Formula  Case  Functional  Remark  O K-edge absorption cross section at the 1st of 2 peaks [Mb]  σ_peak (O K-edge, 2nd of 2 peaks) [Mb]
melt-quenched amorphous InGaZnO4 (quench rate 270 K/ps)  O atom (of a hydroxyl; neighbours Ga at 1.89 Å (which has 4 O), Zn at 2.00 Å (4 O), In at 2.48 Å (6 O); H at 1.017 Å; 1.02 Å from the defect) at interstitial H (charge +1; as a hydroxyl; nearest metals Zn at 2.4 Å, In at 2.6 Å, Ga at 2.6 Å, In at 2.8 Å and In at 2.9 Å), broadened by 1 eV, energy scale aligned to the experimental peak of ZnO  LAK with a full core hole on r2SCAN geometries  not checked against measurements; a learned potential made the glass  1.10  1.38